[r²SCAN+rVV10, averaged at 300 K] Cs2HgPdI6 [I4/mmm]: average hole effective mass = 0.45 m_0